First-principles data

Q: What does PBE0-D3(BJ) on r2SCAN+rVV10 geometries give for one Kr atom in amorphous HfO2 (at one cell's lowest site, centred 1.68 Å from the nearest atom of the undisturbed glass, closest contact Kr to O 2.65 Å) (remark: not checked against measurements; a learned potential made the glass; bonds of the glass change)?
A: The E(host + dissolved gas) − E(host) − E(free gas) is 2.25 eV.

Task: estimate the r2SCAN result for an interstitial In atom in orthorhombic TiSi₂ (Fddd, #70) (remark: not checked against measurements; it pushes an atom of Si off its site).
Answer: impurity formation energy of In with μ_In = E_bulk(In) 3.82 eV

Q: What does r2SCAN give for amorphous InGaZnO₄ with one added Cu atom (charge +1, Fermi level at mid-gap, mean over cells' lowest sites) (remark: not checked against measurements; a learned potential made the glass)?
A: The E_sol vs. bulk Cu is -0.53 eV and the E_sol vs. isolated Cu atom is -4.42 eV.

Task: estimate the r2SCAN+rVV10 result for one He atom in amorphous SiCN:H dielectric whose H atomic fraction is 39% (represented by Si₃₆N₂₂C₂₈H₅₄) (at one cell's lowest site, centred 2.29 Å from the nearest atom of the undisturbed glass, closest contact He to H 2.30 Å) (remark: not checked against measurements; the glass is a bond-switching model).
Answer: E(host + dissolved gas) − E(host) − E(free gas) -0.03 eV and zero-point vibrational energy (ZPVE) correction to the solution energy 0.02 eV

Task: estimate the r2SCAN on r2SCAN+rVV10 geometries result for one H2 molecule in a-TiSi₂O₆ (at one cell's lowest site, centred 2.84 Å from the nearest atom of the undisturbed glass, closest contact H to O 2.82 Å) (remark: not checked against measurements; a learned potential made the glass; bonds of the glass change; counted from a lower form of the glass).
Answer: E(host + dissolved gas) − E(host) − E(free gas) -0.04 eV

Q: What does PBE0-D3(BJ) on r2SCAN+rVV10 geometries give for one triplet O2 molecule in Si₄₄N₆₂H₂₆ supercell representing amorphous SiN:H with 20 at% H (at one cell's lowest site, centred 2.03 Å from the nearest atom of the undisturbed glass, closest contact O to H 1.89 Å) (remark: not checked against measurements; the glass is a bond-switching model; the search can miss sites where the gas takes an electron or reacts)?
A: The E(host + dissolved gas) − E(host) − E(free gas) is 0.27 eV.

Task: estimate the r2SCAN+rVV10 result for one He atom in compacted amorphous SiO₂ (at one cell's lowest site, centred 2.86 Å from the nearest atom of the undisturbed glass, closest contact He to O 2.87 Å) (remark: not checked against measurements; the glass is a bond-switching model).
Answer: E(host + dissolved gas) − E(host) − E(free gas) -0.03 eV and zero-point vibrational energy (ZPVE) correction to the solution energy 0.02 eV

Task: estimate the PBEsol on r2SCAN geometries result for a Fe atom occupying a Ru lattice site in cubic RuAl (Pm-3m, #221) (rich limits set by the pure elements or spontaneous vacancies, ignoring other compounds) (remark: not checked against measurements).
Answer: solution energy of Fe under Ru-rich conditions, relative to bulk Fe 0.62 eV and solution energy of Fe under Al-rich conditions, relative to bulk Fe -0.63 eV

Q: What does DD-PBE0 on r2SCAN geometries give for amorphous Si₃N₄ with one added Sn atom (charge +4, Fermi level at mid-gap, mean over cells' lowest sites) (remark: not checked against measurements; a learned potential made the glass; charge or spin leaves the guest in some cells; an electronic state is unsure; the guest binds to a flaw of the glass in some cells; this method may prefer other sites)?
A: The E_sol vs. isolated Sn atom is 3.25 eV.

Task: estimate the RPBE on r2SCAN geometries result for a Sn atom occupying an Al lattice site in tetragonal TiAl₃ (I4/mmm, #139) (the lowest of the inequivalent sites, rich limits set by the pure elements or spontaneous vacancies, ignoring other compounds) (remark: not checked against measurements).
Answer: solution energy of Sn under Ti-rich conditions, relative to bulk Sn -0.10 eV and solution energy of Sn under Al-rich conditions, relative to bulk Sn 0.42 eV

Task: estimate the optB86b-vdW on r2SCAN geometries result for a Cu atom occupying an Al lattice site in hexagonal Ti₂AlN (P6₃/mmc, #194) (remark: not checked against measurements).
Answer: defect formation energy of dissolved Cu, chemical potentials fixed by bulk Cu and bulk Al 1.02 eV

Q: What does r2SCAN give for a W atom occupying a Ta lattice site in hexagonal TaN (P-6m2, #187) (rich limits set by the pure elements or spontaneous vacancies, ignoring other compounds) (remark: not checked against measurements)?
A: The solution energy of W under Ta-rich conditions, relative to bulk W is 1.78 eV and the solution energy of W under N-rich conditions, relative to bulk W is -0.87 eV.

Task: estimate the r2SCAN result for an interstitial O atom in orthorhombic Ni₂Si (Pnma, #62) (most stable site, O next to 2 Si and 4 Ni, O taken from O2 gas) (remark: not checked against measurements).
Answer: solution energy without ZPE correction 0.07 eV and E_sol (with ZPE) 0.09 eV

Q: What does PBE0-D3(BJ) on r2SCAN+rVV10 geometries give for one CO2 molecule in amorphous phosphosilicate with a 1:8 phosphorus-to-silicon atom ratio (represented by Si₃₂P₄O₇₄) (at one cell's lowest site, centred 2.98 Å from the nearest atom of the undisturbed glass, closest contact C to O 2.97 Å) (remark: not checked against measurements; the glass is a bond-switching model)?
A: The E(host + dissolved gas) − E(host) − E(free gas) is -0.46 eV.

Task: estimate the HSE06 on r2SCAN geometries result for an excess Cu atom dissolved in porous OSG (SiCOH) at two methyl groups per three Si (charge +1, Fermi level at mid-gap, mean over cells' lowest sites) (remark: not checked against measurements; the glass is a bond-switching model).
Answer: E_sol vs. isolated Cu atom -1.50 eV

Q: What does r2SCAN give for Na on Al's site in NiAl (Pm-3m) (remark: not checked against measurements)?
A: The defect formation energy of dissolved Na, chemical potentials fixed by bulk Na and bulk Al is 3.07 eV.

Q: What does r2SCAN give for one Co interstitial in FSG (SiOF) with 7% F (charge -1, Fermi level at mid-gap, mean over cells' lowest sites) (remark: not checked against measurements; the glass is a bond-switching model)?
A: The E_sol vs. bulk Co is 5.06 eV and the E_sol vs. isolated Co atom is 0.43 eV.

Task: estimate the r2SCAN+rVV10 result for one CO molecule in CH₂-bridged OSG (SiCOH) with CH₂ at 25% of the bridging sites (modeled as Si₃₂C₁₆O₄₈H₃₂) (at one cell's lowest site, centred 3.36 Å from the nearest atom of the undisturbed glass, closest contact C to H 2.92 Å) (remark: not checked against measurements; the glass is a bond-switching model).
Answer: E(host + dissolved gas) − E(host) − E(free gas) -0.30 eV and zero-point vibrational energy (ZPVE) correction to the solution energy 0.02 eV

Task: estimate the HSE06 on r2SCAN geometries result for amorphous La₂Si₂O₇ with one added Al atom (charge +3, Fermi level at mid-gap, mean over cells' lowest sites) (remark: not checked against measurements; a learned potential made the glass).
Answer: E_sol vs. isolated Al atom -6.77 eV

Q: What does PBEsol on r2SCAN geometries give for amorphous TiB₂ with one added Mo atom (relaxed from the largest voids, mean over sites) (remark: not checked against measurements; a learned potential made the glass; the glass settled further at some sites)?
A: The E_sol vs. bulk Mo is -0.91 eV.

Q: What does r2SCAN give for one extra Ru atom in a BPSG network with three B and two P to every 14 Si (charge +3, Fermi level at mid-gap, mean over cells' lowest sites) (remark: not checked against measurements; the glass is a bond-switching model)?
A: The E_sol vs. bulk Ru is 9.10 eV and the E_sol vs. isolated Ru atom is 2.83 eV.

Q: What does HSE06 on r2SCAN geometries give for an interstitial Bi atom in organosilicate glass (SiCOH) with 25% CH₂ bridges (charge +1, Fermi level at mid-gap, mean over cells' lowest sites) (remark: not checked against measurements; the glass is a bond-switching model)?
A: The E_sol vs. isolated Bi atom is 0.77 eV.

Task: estimate the rev-vdW-DF2 on r2SCAN+rVV10 geometries result for one CO2 molecule in low-k organosilicate glass (SiCOH) with a 2:3 CH3:Si ratio (Si₂₇C₁₈O₄₅H₅₄ supercell) (at one cell's lowest site, centred 2.65 Å from the nearest atom of the undisturbed glass, closest contact O to H 2.66 Å) (remark: not checked against measurements; the glass is a bond-switching model).
Answer: E(host + dissolved gas) − E(host) − E(free gas) -0.33 eV

Q: What does r2SCAN on r2SCAN+rVV10 geometries give for one H2O molecule in a-Sc₂O₃ (at one cell's lowest site, centred 1.94 Å from the nearest atom of the undisturbed glass, closest contact H to O 1.26 Å) (remark: not checked against measurements; a learned potential made the glass; bonds of the glass change; for the intact gas, which may also react with the glass)?
A: The E(host + dissolved gas) − E(host) − E(free gas) is 0.74 eV.